Calculated properties

1. Pb4S3Se [R-3m], (10-10) surface, 4.9 Å film: DFT-PBE surface energy per unit area 0.24 J m-2
2. In₃PAs₂ (112̄0) [P3m1, trigonal], 6.5 Å thick film: PBE+D3(BJ) (remark: doubtful: it includes the strain energy of another functional's geometry) surface energy per unit area 0.75 J m-2
3. InGaAsSb [R3m], (11-20) surface, 6.4 Å film: DFT-PBE (remark: doubtful: it includes the strain energy of another functional's geometry) surface energy per unit area 0.30 J m-2
4. MgCdZnTe₃ (101̄0) [P6₃mc, hexagonal], 7.7 Å thick film: DFT (LDA) (remark: doubtful: it includes the strain energy of another functional's geometry) surface energy per unit area 0.39 J m-2
5. γ-TiCu (001), 5.8 Å thick film: DFT-PBEsol surface energy per unit area 2.89 J m-2
6. TiNiSi₂ (100) [Pmn2₁, orthorhombic], 5.7 Å thick film: DFT (r2SCAN) (remark: doubtful: it includes the strain energy of another functional's geometry) surface energy per unit area 1.55 J m-2
7. WAlAs (110) [I4mm, tetragonal], 7.0 Å thick film: DFT-PBE (remark: doubtful: it includes the strain energy of another functional's geometry) surface energy per unit area 1.73 J m-2
8. Rb₂PdTe₂ (100) [Immm, orthorhombic], 8.0 Å thick film: optB88-vdW (remark: doubtful: it includes the strain energy of another functional's geometry) surface energy per unit area 0.64 J m-2